Calculated properties

* amorphous Ga-Zn-O with Ga:Zn = 1:1, O atom (bonded to 2 Ga and 1 Zn; 3.17 Å from the defect) at interstitial H (charge -1; as a hydroxyl; nearest metals Zn at 2.3 Å, Zn at 2.5 Å, Zn at 2.6 Å, Zn at 2.6 Å and Ga at 2.8 Å): HSE06 on r2SCAN geometries (remark: such values missed their lab check; a learned potential made the glass; metals trap two of the electrons) C_Q(¹⁷O) 5.87 MHz
* monoclinic zirconium(IV) oxide, C-on-O substitution paired with a Ge-on-Zr substitution (C_O–Ge_Zr), charge +1, spin 1/2, on the O site with 4 Zr at a mean 2.21 Å, about C1 symmetry, nucleus: O with 3 Zr at 2.09 to 2.22 Å, 2.83 Å from the atom with the most spin: r2SCAN on HSE06 geometries (remark: this charge is never the stable one) ¹⁷O CQ 0.84 MHz, net spin within the atom's Voronoi cell 0.009 electrons
* gas-phase dipolar dissociation e⁻ + SnF4(PH3) → SnF4⁻ + PH3⁺ + e⁻: CCSD(T)//ωB97X-D3(BJ) (remark: not checked against measurements) thermodynamic threshold energy at 0 K 7.99 eV
* reaction IrCp(CO)2* + H* → Ir(CO)2* + CpH* on Ir(100): harmonic transition-state theory on RPBE//rev-vdW-DF2 (remark: an adsorbate's ring lies on the surface, and has nearly left its metal; the path may rise further; only an estimate, as no saddle converged) common logarithm of the rate constant of the forward reaction in s⁻¹ per site, at 200 °C and unit coverages 0.5, common logarithm of the rate constant of the forward reaction in s⁻¹ per site, at 300 °C and unit coverages 2.6, common logarithm of the rate constant of the forward reaction in s⁻¹ per site, at 400 °C and unit coverages 4.1
* amorphous In-Zn oxide (In:Zn = 1:1), O atom (bonded to 1 In and 3 Zn at 1.88 to 2.13 Å), defect-free, quenched sample 7: LAK on r2SCAN geometries (remark: such values missed their lab check; a learned potential made the glass) C_Q(¹⁷O) -1.85 MHz
* Ge(001) with an overlayer of GeO2, Ge atom (bonded to 4 O at 1.65 to 1.81 Å; 1.7 Å from the defect's centre; 4.2 Å into the amorphous GeO2 from the interface) at an O dangling bond (backed by one Ge) (charge -1; 5.1 Å into the amorphous GeO2 from the interface) in a stack: r2SCAN ΔSCF on HSE06 geometries (remark: atoms' shifts narrowly missed their lab check; one small model of the interface) ΔBE (Ge 2p, same atom, with defect minus without) -1.95 eV
* bare CoSi2(111), ending in a Si-Co-Si trilayer, O atom (bonded to Ru, and to Si of the surface; one of 4 alike) of intact adsorbed RuO4, coverage 0.91 per nm²: r2SCAN on r2SCAN+rVV10 geometries (remark: partly dissociated, with a bond stretched by over 18%; may be in another magnetic state; at best metastable, as a reacted form is lower; a bond of the surface opens) Q_Bader of O (ground state) -1.26 e, Bader charge of O with the core hole (hole charge included) -0.83 e, adsorbate's uptake of Bader electrons in response to core ionisation (overstates the charge transfer) 0.67, range of initial-state O 1s core-level shifts among like atoms (max − min) 0.12 eV
* pristine GaAs (110) facet, F atom (bonded to W; one of 6 alike) of intact adsorbed WF6, coverage 0.74 per nm²: r2SCAN ΔSCF on r2SCAN+rVV10 geometries (remark: not checked against measurements) ΔBE_initial(F 1s) vs. F bonded to W in WF6(g) -1.13 eV
* monoclinic hafnium(IV) oxide in P21/c, C-on-O substitution paired with a Sn-on-Hf substitution (C_O–Sn_Hf), on the O site with 3 Hf neighbours at a mean 2.08 Å, net spin 1 μB at charge +3 and 0 μB at charge +2: HISS (remark: it has rearranged away from the named sites; one charge is never the lowest (negative U); the host also self-traps holes; such values missed their lab check) vertical emission energy for radiative hole capture at charge state +2 1.34 eV, vertical valence-band-to-defect transition energy, initial charge +3 4.18 eV
* anatase titanium(IV) oxide in I41/amd, Co-on-Ti substitution (Co_Ti), net spin 3 μB at charge 0 and 4 μB at charge -1, in a metastable form at charge 0: r²SCAN (remark: the same atoms are lower as another defect; a lower electronic state was found; the carrier changes its orbital on the way; the host also self-traps holes; such barriers missed their lab check, and real ones can be far lower) Marcus activation energy for hole capture by the defect in charge state -1 0.00 eV
* polar orthorhombic (Pca21) Hf0.5Zr0.5O2 with Zn on 3.12% of the cation sites and compensating vacancies on 1.56% of the O sites, (001) film at -2% biaxial strain, one quasi-random Zr16Hf15ZnO63 cell, uniform polarization reversal with oxygen crossing the cation planes, through Pbcm: HSE06 on r2SCAN+rVV10 geometries (remark: not checked against measurements) polarization switching barrier 147.4 meV per formula unit
* subsurface sulfur occupying an interstitial position in Si-terminated NiSi2(111), 2.0 S atoms/nm², most stable site 2.58 to 5.16 Å deep: rev-vdW-DF2 (remark: a whole plane shifted sideways, so it may depend on the slab's size) frequency ν of the softest of the three localized S modes with the host held fixed 248 1/cm, S vib. freq. (fixed host, 2nd highest of 3 modes) 390 1/cm, S local vibrational mode (LVM) frequency, highest of three, host frozen 416 1/cm
* a-SrTiO3, reaction Sr-O + NH3 → Sr-NH2 + H-O of one molecule with one Sr-O bond, at one 2.5 Å bond picked as typical, with the attacked Sr bonded to 8 O, and the leaving O to 1 Ti and 3 Sr at angles of 94°, 106° and 114° to the bond: PBE0-D3(BJ) on r2SCAN+rVV10 geometries (remark: the same calculation in r2SCAN+rVV10 missed its lab check on reaction energies; a learned potential made the glass; other bonds change too; the search is unsure in glasses with a metal) ΔE_rxn (vs. free molecule + empty glass, negative = favourable) 1.39 eV
* amorphous In-Ga-O with In:Ga = 1:1, O atom (bonded to 1 In and 2 Ga at 1.81 to 2.12 Å), defect-free, quenched sample 7: r2SCAN with semicore states (remark: such values missed their lab check; a learned potential made the glass) C_Q(¹⁷O) 5.41 MHz
* ordered Hf0.5Zr0.5O2 in Pc, Al-on-Hf substitution paired with an Y-on-Hf substitution (Al_Hf–Y_Hf), polar orthorhombic phase, Hf and Zr in alternate (001) planes, charge -1, spin 1/2, about C1 symmetry, nucleus: Zr with 7 O at 2.06 to 2.33 Å, 3.62 Å from the atom with the most spin: DD-PBE0 on HSE06 geometries (remark: this charge is never the stable one) CQ(⁹¹Zr) -28.8 MHz, net spin within the atom's Voronoi cell -0.001 electrons
* cleavage of the Si-C bond of SiF3-C2H5 by water in aqueous solution, with SiF3-C2H5 as a cluster model of a low-k film as made or after a plasma, 3 further explicit waters, in pure water, an alternative to the lowest path found, associative path: LC-ωPBE-D3(BJ)/SMD//B3LYP-D4 (remark: this method missed its lab check) Gibbs free energy of activation ΔG‡ at 25 °C for the greatest climb from the reactants or any previously reached minimum 144.7 kJ mol⁻¹
* gas-phase abstraction Ru(PhEt)(chd) + F → Ru(cyclo[C(CH2CH2)CHCHCHCHCH])(chd) + HF, PhEt: ethylbenzene, chd: 1,3-cyclohexadiene: r2SCAN-D4//ωB97X-D3(BJ) (remark: the same calculation in ωB97M-V missed its lab check on transition metals' reaction enthalpies) enthalpy change from reactants to products at 298 K -152.9 kJ mol⁻¹
* excess La atom in non-crystalline MgAl2O4, mean over cells' lowest sites: DD-PBE0 on r2SCAN geometries (remark: not checked against measurements; a learned potential made the glass; charge or spin leaves the guest in some cells; a charge between them is left out, as it didn't stay on the guest) transition level (1+/3+) above Ev 5.35 eV
* hydroxylated (0001) surface of α-Al2O3 with a bridging OH density of 15.3 nm⁻², C atom (in C4H10AlO4; bonded to 3 H and C; one of 2 alike) of the adsorbed product of the step O-AlMe(OiPr)* + O3 → O-Al(OiPr)(OOOMe)* (earlier: AlMe2(OiPr) monomer binds at O-H and loses Me as CH4), coverage 0.73 per nm²: r2SCAN on r2SCAN+rVV10 geometries (remark: the product may have lower forms) Q_Bader of C (ground state) 0.03 e, Bader charge of C with the core hole (hole charge included) -1.10 e, adsorbate's uptake of Bader electrons in response to core ionisation (overstates the charge transfer) 0.06, range of initial-state C 1s core-level shifts among like atoms (max − min) 0.07 eV
* cubic W (wolfram) in Im-3m, substitutional V (W site) at the 1/2⟨111⟩ dislocation of edge character, Burgers vector 1/2⟨111⟩, line along ⟨112⟩, glide plane (110), one defect per 7.7 Å of line: GGA-PBEsol (remark: the same calculation in r2SCAN missed its lab check) defect–dislocation binding energy, positive for attraction 0.42 eV
* orthorhombic RhSi (rhodium monosilicide) in Pnma, vacancy-mediated Ge diffusion, on Si's site, paired with a vacancy of Si, axes b < a < c: r²SCAN (remark: not checked against measurements) solute–vacancy binding energy (positive = attractive) 0.10 eV
* gas-phase reaction Ru(acac)2(CO)2 + C6H5OH → Ru(OC6H5)(acac)(CO)2 + Hacac, second reactant: a molecular model of a phenolic hydroxyl; surface modeled: an oxidised carbon mask, or a resist; Hacac: acetylacetone (enol), acac: acetylacetonate: ωB97M-V//ωB97X-D3(BJ) (remark: not checked against measurements; the new group bends back onto the metal, which a surface may not allow) enthalpy change from reactants to products at 298 K 113.3 kJ mol⁻¹, Gibbs free energy of the products relative to the reactants at 100 °C and 1 bar 108.5 kJ mol⁻¹, Gibbs free energy of the products relative to the reactants at 200 °C and 1 bar 107.3 kJ mol⁻¹, Gibbs free energy of the products relative to the reactants at 300 °C and 1 bar 106.1 kJ mol⁻¹, Gibbs free energy of the products relative to the reactants at 400 °C and 1 bar 104.9 kJ mol⁻¹
* β-Ga2O3 (C2/m) with Ce on 1.67% of the Ga sites (6.3×10²⁰ cm⁻³), periodic array of neutral dopants, site beside 6 O, at the undoped r2SCAN lattice, no spin-orbit coupling: r²SCAN (remark: the same calculation in HSE06 missed its lab check; dopant states pin the Fermi level, so the carrier count is an estimate) rigid-band blue shift of the absorption edge of the undoped host at the same electron density 0.404 eV, Drude effective mass of the dopant-free host with as many conduction electrons, modelled with rigid bands 0.318 m₀, unscreened plasma energy Ep for an equal density of conduction electrons in the frozen band structure of the undoped crystal 0.878 eV
* α-cristobalite SiO2(101) with 4.9 single silanols per nm², reaction O-SiI3* + NH3 → O-SiI2(NH2)* + HI (co-reactant's ligand exchange; following O-H* + SiI4 → O-SiI3* + HI; the grafted Si is bonded to one O of the surface), 1.63 nm² cell: HSE06-D3(BJ)//r2SCAN+rVV10 calculated E_gap (thin slab, incl. surface states, before reaction) 4.74 eV, vacuum-referenced highest occupied level of the unreacted slab -7.37 eV, position of the initial slab's lowest empty electronic state relative to E_vac -2.63 eV, calculated band gap of the thin slab after the reaction step (surface states included, any gas-phase product removed) 5.55 eV, position of the slab's highest filled level on the vacuum scale following the reaction and release of any volatile product -7.36 eV, slab LUMO energy relative to vacuum after the reaction step (any gaseous product removed) -1.82 eV
* amorphous Ga-Zn-O with Ga:Zn = 2:1, O atom (bonded to 1 Ga and 3 Zn; 3.70 Å from the defect) at an O vacancy (charge 0; the missing O was bonded to 2 Ga and 1 Zn; nearest metals Ga at 1.7 Å, Zn at 1.7 Å, Ga at 2.4 Å, Ga at 3.2 Å and Ga at 3.5 Å): LAK on r2SCAN geometries (remark: such values missed their lab check; a learned potential made the glass) C_Q(¹⁷O) -1.76 MHz
* bare Mo(110), gain peak (mostly the scissor of NH2 bonded to Mo and N) in the infrared difference spectrum (after less before, reacting groups only, field normal to the surface, 20 cm-1 line width) of the step N2H4 → NHNH2* + H* (N2H4 dissociates at a bond to H), 1.1 nm² cell: r2SCAN+rVV10 (remark: not checked against measurements; the product may have lower forms) IR intensity gain per cell, expressed as a single line of equal peak height 21 km/mol
* amorphous Ga2O3, O atom (bonded to 3 Ga at 1.85 to 1.95 Å) (the 4th highest in coupling of 4 such), defect-free, quenched sample 7: LAK on r2SCAN geometries (remark: such values missed their lab check; a learned potential made the glass) C_Q(¹⁷O) 4.97 MHz
* bare Cu(111), C atom (in C2H6N; bonded to 3 H and N; one of 2 alike) of the adsorbed product of the step Ta(NMe2)5 → Ta(NMe2)4* + NMe2*, coverage 1.14 per nm²: r2SCAN+rVV10 (remark: the product may have lower forms) r(C-H) 1.10 Å, r(C-N) 1.46 Å, vertical position with respect to the top non-H surface atom prior to adsorption 2.6 Å
* gaseous Mo(N(CH3)2)3I: PW6B95-D3(BJ)//ωB97X-D3(BJ) singlet–triplet gap (ET − ES) 15.7 kJ mol⁻¹
* Cl-covered Au(111) at a coverage of 4.6 Cl atoms/nm², starting from the clean surface, 0.87 nm² cell: r2SCAN+rVV10 number of back bonds broken in the simulation cell 0
* the gas-phase oxidative addition Ir(Me-amd)(CO)2 + SiH2Cl2 → IrH(Me-amd)(SiHCl2)(CO)2, Me-amd: N,N'-dimethylacetamidinate: r2SCAN-D4//ωB97X-D3(BJ) (remark: the same calculation in ωB97M-V missed its lab check on transition metals' reaction enthalpies) enthalpy change from reactants to products at 298 K -77.1 kJ mol⁻¹
* amorphous Si3N4 with 4.3 NH2 and 4.3 NH per nm², etch step (*N)3Si(NH2) + HF(g) + HF(g) → (*N)2SiF(NH2) + *NH + HF(g) (HF breaking the Si-N back bond, with a second HF as the proton's relay), at a site where one Si atom starts bonded to N at 1.73, N at 1.73, N at 1.79, N at 1.79 Å, 1.16 nm² cell: transition-state theory on RPBE//r2SCAN+rVV10 (remark: r2SCAN+rVV10 missed its lab check on barriers; a higher saddle may lie on the way; its edge-sharing tetrahedra may be unusually reactive; one patch of a glass that a learned potential made; one site of one small amorphous model; the saddle may be that of another motion; the surface is metastable, as it has a lower form; this method's largest rise lies between other states) log10 k (k in s⁻¹) at 25 °C, starting from the adsorbed state 0.3